| Formula | Symmetry | System | Functional | Remark | net magnetization [Bohr magnetons per atom] |
|---|---|---|---|---|---|
| Fe3Pt2 | - | (001)-oriented slab, approx. thickness: 9 Å, orientation: {100} (parent cubic basis), substitution: Ru for outermost Fe | vdW-DF-cx+SOC | - | 0.6 |
| TaCo3 | I4/mmm | (100) slab, 5.4 Å thick | HISS | doubtful: the cells may be in different spin or electronic states, so their differences needn't come from the stated change | 1.2 |
| Sc2MnCo2Al | C2/m | - | AM05 | - | 0.4 |
| BaMoF6 | R-3m | - | PBEsol | - | 0.2 |
| Co5Pt6Ni | Immm | - | r2SCAN | - | 1.1 |
| L12 USn3 | - | (111) slab, 10.5 Å thick | LDA | not the ground state; doubtful | 0.5 |
| Ra2LaOsO6 | Fm-3m | (110) slab, 6.1 Å thick | PBEsol | not the ground state | 0.3 |
| Rh4Ni5 | I4/mmm | (100) slab, 3.9 Å thick | PBEsol | - | 0.8 |